DFT results

With PBEsol, we obtain for Rh$_{12}$NbHf$_{3}$ (space group Im$\bar{3}$m) (P = 2 GPa) a DOS within ~0.4 eV of E$_{F}$ of 0.815 states/eV per atom.
With r2SCAN, we obtain for La2PdPtGa4Al8 (space group I4/mmm) a DOS within ~0.4 eV of E$_{F}$ of 0.206 states/eV per atom, a Hill shear modulus of 55.09 GPa, a polycrystalline Young's modulus (Hill) of 139.3 GPa, a stiffness matrix element C11 of 153.2 GPa, a stiffness matrix element C12 of 72.30 GPa and a stiffness matrix element C13 of 67.54 GPa.
With r2SCAN, we obtain for Ba6NiAu (space group P-31c) (+1.5% shear strain between [1-100] and [0001]) a DOS within ~0.4 eV of E$_{F}$ of 0.911 states/eV per atom, a strain energy per atom of 0.235 meV atom⁻¹ and a tangential stress of 0.099 GPa.
Calculations on Ni$_{2}$PtCo$_{3}$ (space group I4$_{1}$/amd) ((001) plane strained biaxially by +2.4%, remaining dimensions unchanged) with r2SCAN yield a DOS within ~0.4 eV of E$_{F}$ of 0.852 states/eV per atom, a spin polarization around the Fermi energy of -69.65 % and a largest atomic spin magnetic moment of 2.027 μ_B.
With LDA, we obtain for NbHfPb$_{2}$O$_{6}$ (space group I4/mmm) a DOS within ~0.4 eV of E$_{F}$ of 0.368 states/eV per atom.
Calculations on VNiO$_{4}$ (space group Imma) ((001) plane strained biaxially by +1.2%) with PBEsol yield a DOS within ~0.4 eV of E$_{F}$ of 0.523 states/eV per atom, a spin polarization around the Fermi energy of 2.57 % and a largest atomic spin magnetic moment of 0.042 μ_B.
With rev-vdW-DF2, we obtain for W$_{3}$VSe$_{8}$ (space group Pmm2) ((010) plane strained biaxially by -1%) a DOS within ~0.4 eV of E$_{F}$ of 0.357 states/eV per atom, a strain energy per atom of 2.805 meV atom⁻¹ and an average in-plane stress (σ$_{xx}$ + σ$_{yy}$)/2 (tensile > 0) of -2.221 GPa.
Calculations on CuP$_{2}$VS$_{6}$ (space group P2/c) with PBEsol+SOC (remark: not the ground state) yield a DOS within ~0.4 eV of E$_{F}$ of 0.564 states/eV per atom, a largest atomic spin magnetic moment of 1.812 μ_B and a largest single-atom μ$_{orb}$ (magnitude) of 0.026 μ_B.
Calculations on PbCo$_{2}$La$_{2}$Ge$_{3}$Si$_{2}$ (space group Cm) with r2SCAN yield a DOS within ~0.4 eV of E$_{F}$ of 0.362 states/eV per atom and a relative energy vs. C2 ordering of -1.075 meV atom⁻¹.
Calculations on MgY2Zn2Cd2 (space group P-1) (P-1 order with 29% unlike pairs) with PBEsol yield a DOS within ~0.4 eV of E$_{F}$ of 0.617 states/eV per atom and a relative energy vs. C2/m ordering of 18.57 meV atom⁻¹.
Calculations on C₁₂H₁₆Cl₂AgN₄O₈ (space group P-1) with rVV10 yield a DOS within ~0.4 eV of E$_{F}$ of 0.066 states/eV per atom, a Hill shear modulus of 6.45 GPa, a polycrystalline Young's modulus (Hill) of 17.34 GPa and a Hill-averaged Poisson ratio of 0.344.
With PBEsol, we obtain for Nb$_{8}$TaZr$_{3}$ (space group R3m) a DOS within ~0.4 eV of E$_{F}$ of 1.421 states/eV per atom.
Calculations on ordered NbReS$_{2.5}$Te$_{1.5}$ (space group P3m1) ((0001) plane strained biaxially by +2%) with rev-vdW-DF2 yield a DOS within ~0.4 eV of E$_{F}$ of 0.776 states/eV per atom, a strain energy per atom of 5.879 meV atom⁻¹ and an average in-plane stress (σ$_{xx}$ + σ$_{yy}$)/2 (tensile > 0) of 2.362 GPa.
Calculations on La4ZnAg2Ga (space group R3m) (R3m order with 75% unlike pairs) with BEEF-vdW yield a DOS within ~0.4 eV of E$_{F}$ of 1.070 states/eV per atom.
With r²SCAN+rVV10, we obtain for ordered PtS$_{0.2}$Se$_{1.6}$Te$_{0.2}$ (space group P3m1) ((0001) plane strained biaxially by +2.25%) a DOS within ~0.4 eV of E$_{F}$ of 0.263 states/eV per atom.
With optB88-vdW, we obtain for Zn$_{2}$Au$_{2}$Ca$_{3}$Sb$_{4}$ (space group P$\bar{3}$m1) ((0001) plane strained biaxially by -1.2%) a DOS within ~0.4 eV of E$_{F}$ of 0.153 states/eV per atom.
With WC, we obtain for AlPdZrLi (space group P$\bar{4}$3m) a DOS within ~0.4 eV of E$_{F}$ of 0.309 states/eV per atom.
With PBEsol, we obtain for Pb2GeTe4 (space group P21/m) a DOS within ~0.4 eV of E$_{F}$ of 0.230 states/eV per atom.
With r2SCAN, we obtain for MnFeCo2Pb2 (space group Pmc21) a DOS within ~0.4 eV of E$_{F}$ of 0.582 states/eV per atom, a spin polarization around the Fermi energy of -36.10 % and a largest atomic spin magnetic moment of 3.702 μ_B.
With MVS, we obtain for VHf$_{5}$C$_{6}$ (space group C2/m) a DOS within ~0.4 eV of E$_{F}$ of 0.246 states/eV per atom.
With PBEsol, we obtain for Ti$_{2}$V$_{2}$O$_{7}$ (space group Fd$\bar{3}$m) (at the lattice parameters of Al$_{2}$Ti$_{2}$O$_{7}$) a DOS within ~0.4 eV of E$_{F}$ of 0.439 states/eV per atom and a spin polarization around the Fermi energy of 79.09 %.
Calculations on MnIr (space group P4/mmm) ((001) plane strained biaxially by +0.5%) with LDA yield a DOS within ~0.4 eV of E$_{F}$ of 0.992 states/eV per atom, a largest atomic spin magnetic moment of 1.595 μ_B, a MAE (positive for easy axis) of 0.304 meV atom⁻¹, a magnetocrystalline anisotropy constant K (K > 0 for an easy axis) of 3.948 MJ/m³, a m$_{L}$ (most magnetic element) of 0.041 μ_B and a strain energy per atom of 1.044 meV atom⁻¹.
With WC, we obtain for In$_{3}$Pu (space group P4/mmm) ((001) plane strained biaxially by +2.4%) (remark: not the ground state) a DOS within ~0.4 eV of E$_{F}$ of 2.032 states/eV per atom and a largest atomic spin magnetic moment of 5.114 μ_B.
Calculations on ordered AgGaSe$_{1.75}$Te$_{0.25}$ (space group P3m1) (at the lattice parameters of In$_{4}$Ga$_{4}$Se$_{7}$Te) with r²SCAN+D3(BJ) yield a DOS within ~0.4 eV of E$_{F}$ of 0.668 states/eV per atom.